DFT results

Formula	System	Method	Remark	Lower limit of log_10[R_uptake(Cu(111))/R_uptake(SiO2)] at 150 °C	Lower limit of log_10[R_uptake(Cu(111))/R_uptake(SiO2)] at 250 °C	log10(uptake rate on Cu(111) / uptake rate on SiO2) at 150 °C, upper limit	log10(uptake rate on Cu(111) / uptake rate on SiO2) at 250 °C, upper limit
pair of bare Cu(111) and, as its reference, amorphous SiO2 with 4.1 OH/nm²	initial uptake of trichloro(cyclopentadienyl)hafnium after the inhibitor butanethiol (100 Pa; a full layer wherever it stays), precursor pressure of 10 Pa	transition-state theory on r2SCAN+rVV10 (no better than guessing on published processes)	this method missed its lab check on sticking probabilities; first steps on ideal surfaces, not a film's selectivity; one patch of a glass that a learned potential made; the limits are for a further step that takes 1 s or no time; the slab has a lower form; this approach missed its lab check on selectivity; uptake on Cu(111) is rough; uptake on SiO2 may be too low	-46.0	-37.0	-41.5	-33.3